With r2SCAN meta-GGA, we obtain for trigonal Ga4In2P3As3 (space group P3m1) a CBM effective mass of 0.07 mₑ.